Simulation summary

PBEsol (partly with r2SCAN force constants) + T-matrix and Boltzmann transport predicts that the Se_As defect in B3 AlAs (+1 charge state, excluding phonon scattering by free carriers) (remark: the same calculation in r2SCAN missed its lab check on dopants that give free carriers; the defect's scattering is probably a little low; the change in the bonds probably reaches beyond the atoms calculated) has a κ_ph (T = 300 K, n_def = 1 × 10¹⁷ cm⁻³) of 70.5 W/(m·K), a lattice component of the thermal conductivity at 300 K with 1 × 10¹⁸ defects per cm³ of 70.5 W/(m·K), a k_L (300 K, defect conc. 1e19 cm⁻³) of 69.8 W/(m·K), a κ_latt(300 K) at a defect concentration of 1×10²⁰ cm⁻³ of 64.6 W/(m·K) and a k_L (300 K, defect conc. 1e21 cm⁻³) of 43.3 W/(m·K). HSE06 (partly with r2SCAN force constants) + T-matrix and Boltzmann transport gives the Liᵢ defect in zincblende InP (+1 charge state, excluding phonon scattering by free carriers) (remark: the same calculation in r2SCAN missed its lab check on dopants that give free carriers; the defect's scattering is probably a little low) a κ_ph (T = 300 K, n_def = 1 × 10¹⁷ cm⁻³) of 71.7 W/(m·K), a lattice component of the thermal conductivity at 300 K with 1 × 10¹⁸ defects per cm³ of 71.2 W/(m·K), a k_L (300 K, defect conc. 1e19 cm⁻³) of 67.4 W/(m·K), a κ_latt(300 K) at a defect concentration of 1×10²⁰ cm⁻³ of 48.4 W/(m·K) and a k_L (300 K, defect conc. 1e21 cm⁻³) of 22.8 W/(m·K). PBEsol (partly with r2SCAN force constants) + T-matrix and Boltzmann transport predicts that interstitial Li in α-Ga2O3 in R-3c (charge +1, no free-carrier scattering, 1e20 defects/cm³, averaged over directions) (remark: the same calculation in r2SCAN missed its lab check on dopants that give free carriers; the defect's scattering is probably a little low) has a κ_L (300 K, massless defect, IFC perturbation only) of 14.3 W/(m·K). HSE06 (partly with r2SCAN force constants) + T-matrix and Boltzmann transport predicts that the Fe_B defect in cubic BAs (+1 charge state, excluding phonon scattering by free carriers) (remark: the same calculation in r2SCAN missed its lab check on dopants that give free carriers; from a small supercell, whose images affect the defect strongly) has a κ_ph (T = 300 K, n_def = 1 × 10¹⁷ cm⁻³) of 1590 W/(m·K), a lattice component of the thermal conductivity at 300 K with 1 × 10¹⁸ defects per cm³ of 1320 W/(m·K), a k_L (300 K, defect conc. 1e19 cm⁻³) of 596 W/(m·K), a κ_latt(300 K) at a defect concentration of 1×10²⁰ cm⁻³ of 169 W/(m·K) and a k_L (300 K, defect conc. 1e21 cm⁻³) of 58.2 W/(m·K). HSE06 (partly with r2SCAN force constants) + T-matrix and Boltzmann transport gives In on Zn's site in wurtzite ZnO in P63mc (charge +1, no free-carrier scattering, 1e20 defects/cm³) (remark: the same calculation in r2SCAN missed its lab check on dopants that give free carriers; the defect's scattering is probably a little low) a phonon thermal conductivity normal to the c-axis at 300 K of 41.9 W/(m·K) and a c-axis lattice thermal conductivity κ_L at 300 K of 42.2 W/(m·K). r2SCAN + T-matrix and Boltzmann transport gives the Liᵢ defect in ZnInGaO₄ in R3m, #160 (modeled as ordered, 1 x 10^20 defects per cm^3 of charge +1, ignoring phonon scattering by free carriers, mean over all directions) (remark: this method missed its lab check on dopants that give free carriers; the defect's scattering is probably a little low; the real, disordered material conducts heat much less well) a k_L (T = 300 K, boundary scattering length 20 nm) of 5.11 W/(m·K), a k_L (T = 300 K, boundary scattering length 100 nm) of 8.77 W/(m·K) and a k_L (T = 300 K, boundary scattering length 1000 nm) of 15.0 W/(m·K). HSE06 (partly with r2SCAN force constants) + T-matrix and Boltzmann transport gives the Liᵢ defect in cubic BP (+1 charge state, excluding phonon scattering by free carriers) (remark: the same calculation in r2SCAN missed its lab check on dopants that give free carriers) a κ_ph (T = 300 K, n_def = 1 × 10¹⁷ cm⁻³) of 535 W/(m·K), a lattice component of the thermal conductivity at 300 K with 1 × 10¹⁸ defects per cm³ of 533 W/(m·K), a k_L (300 K, defect conc. 1e19 cm⁻³) of 514 W/(m·K), a κ_latt(300 K) at a defect concentration of 1×10²⁰ cm⁻³ of 408 W/(m·K) and a k_L (300 K, defect conc. 1e21 cm⁻³) of 218 W/(m·K). r2SCAN + T-matrix and Boltzmann transport gives the Pd_Al defect in α-Al₂O₃ (+1 charge state, excluding phonon scattering by free carriers, isotropic average) (remark: this method missed its lab check on dopants that give free carriers; the defect's scattering is probably a little low) a κ_ph (T = 300 K, n_def = 1 × 10¹⁷ cm⁻³) of 39.5 W/(m·K), a lattice component of the thermal conductivity at 300 K with 1 × 10¹⁸ defects per cm³ of 39.4 W/(m·K), a k_L (300 K, defect conc. 1e19 cm⁻³) of 38.2 W/(m·K), a κ_latt(300 K) at a defect concentration of 1×10²⁰ cm⁻³ of 31.1 W/(m·K) and a k_L (300 K, defect conc. 1e21 cm⁻³) of 16.3 W/(m·K). r2SCAN + T-matrix and Boltzmann transport gives the Na_Si defect in beta-Si₃N₄ (defects of charge -3 at 1×10²⁰ cm⁻³, no scattering by free electrons or holes, mean over crystal directions) (remark: this method missed its lab check on dopants that give free carriers; this method makes the pure crystal's conductivity far too high) a lattice thermal conductivity κ_L at 300 K in the mass-only approximation for defect scattering of 202 W/(m·K). PBEsol (partly with r2SCAN force constants) + T-matrix and Boltzmann transport gives the O_C defect in C in Fd-3m, #227 (q = +2, n_def = 1 × 10²⁰ cm⁻³, no scattering by free carriers) (remark: the same calculation in r2SCAN missed its lab check on dopants that give free carriers; from a small supercell, whose images affect the defect strongly) a k_L (T = 300 K, boundary scattering length 20 nm) of 68.2 W/(m·K), a k_L (T = 300 K, boundary scattering length 100 nm) of 199 W/(m·K) and a k_L (T = 300 K, boundary scattering length 1000 nm) of 413 W/(m·K). PBEsol (partly with r2SCAN force constants) + T-matrix and Boltzmann transport gives the Ru_Si defect in 3C-SiC (with 1 × 10²⁰ cm⁻³ of charge-neutral defects) (remark: the same calculation in r2SCAN missed its lab check; may not be converged in the phonon mesh; from a small supercell, whose images affect the defect strongly) a k_L (T = 300 K, boundary scattering length 20 nm) of 30.1 W/(m·K), a k_L (T = 300 K, boundary scattering length 100 nm) of 66.7 W/(m·K) and a k_L (T = 300 K, boundary scattering length 1000 nm) of 108 W/(m·K). PBEsol (partly with r2SCAN force constants) + T-matrix and Boltzmann transport predicts that the Nb_Ga defect in zincblende GaAs in F-43m, #216 (uncharged, 2 unpaired e⁻) (remark: the same calculation in r2SCAN missed its lab check; leaves out scattering by the defect's spin or reorientation; from a small supercell, whose images affect the defect strongly) has a κ_ph (T = 300 K, n_def = 1 × 10¹⁷ cm⁻³) of 35.9 W/(m·K), a lattice component of the thermal conductivity at 300 K with 1 × 10¹⁸ defects per cm³ of 35.7 W/(m·K), a k_L (300 K, defect conc. 1e19 cm⁻³) of 33.7 W/(m·K), a κ_latt(300 K) at a defect concentration of 1×10²⁰ cm⁻³ of 25.1 W/(m·K) and a k_L (300 K, defect conc. 1e21 cm⁻³) of 12.5 W/(m·K).